Calculated properties

Calculations on AsO<sub>6</sub>PbSb [No. 149] with DFT (PBE) yield a formation energy of -1.27 eV per atom. Calculations on Cd<sub>3</sub>K<sub>4</sub>O<sub>6</sub>Zn [No. 1] with DFT (PBE) (remark: doubtful: it includes the strain energy of another functional's geometry) yield a formation energy of -1.16 eV per atom.